Simulation summary

[r²SCAN] S substitution for Co at the Σ11 (113)[1-10] symmetric tilt GB in fluorite CoSi2, replacing Co at the most open boundary site, coverage of one solute atom per 0.94 nm² (remark: not checked against measurements; the solute relaxes over 1 Å off that site): segregation energy E_seg (zero: solute substituting in bulk CoSi2, negative: bound) = -0.39 eV